Task: estimate the r²SCAN result for BaGaPd2 (P63/mmc, no. 194).
Answer: V/N 23.7 Å3/atom

Q: What does MACE-MPA-0 (machine-learned potential) give for NiRh2Ta (I4/mmm, no. 139)?
A: The ΔHf is -0.46 eV/atom.

Task: estimate the PBEsol result for ScAuCuGa (F-43m).
Answer: ΔHf -0.52 eV/atom

Task: estimate the HSE06 result for a (100) film of PtSiS (about 9 Å thick, with Se for the outermost S).
Answer: ionisation energy 5.19 eV

Task: estimate the HSE06 result for a neutral S-on-Te antisite defect (S_Te) (site 2 of 2) in Ge7S2Se3Te2 (Cm, no. 8) (42 atoms/cell).
Answer: calculated largest gap near EF 0.482 eV and calculated HOMO-LUMO gap 0.482 eV

Q: What does HSE06 give for InNb6S8 (P3, no. 143)?
A: The DOS within ~0.4 eV of EF is 0.171 states/eV per atom.

Task: estimate the HSE06 result for a (110) slab of PtRhScY (P4mm, no. 99) (slab thickness = 4.7 Å).
Answer: calculated band-gap energy 0.00 eV

Q: What does r²SCAN give for a (110) slab of AsGaInN (Pmc21, no. 26) (slab thickness = 13.2 Å)?
A: The ionisation energy is 5.30 eV.

Task: estimate the OFR2 result for neutral interstitial Ti (Ti_i) in Nb2O8TiZn (P2, no. 3) (24 atoms per supercell, pure elements as reference) (remark: doubtful: it includes the strain energy of another functional's geometry).
Answer: E_form -0.66 eV

Task: estimate the LDA result for Ru2Nb2C3 (P-1).
Answer: DOS within ~0.4 eV of EF 0.416 states/eV per atom

Q: What does r²SCAN give for BiTeU (P4/nmm, no. 129)?
A: The DOS within ~0.2 eV of EF is 0.783 states/eV per atom, the DOS spin polarization near EF is 75.19 % and the highest spin moment of any atom is 2.683 μB.

Q: What does HISS give for the (001) surface of NbCrTe5 (P21/m) (20.1 Å film)?
A: The vacuum work function is 4.68 eV.